{"formula": "wurtzite AlN", "case": "S–Ca defect pair (S_N–Ca_Al), charge +1, spin 1/2, about Cs symmetry, nucleus: N with 4 Al at 1.86 to 1.91 Å, 2.78 Å from the atom with the most spin, mean of 2 alike", "xc": "hybrid DFT (HSE06)", "principal ¹⁴N hyperfine value (smallest in size) [MHz]": 0.51, "principal ¹⁴N hyperfine value (middle in size) [MHz]": 0.52, "principal ¹⁴N hyperfine value (largest in size) [MHz]": 10.8, "core-polarization part of the isotropic ¹⁴N hyperfine coupling [MHz]": -3.28}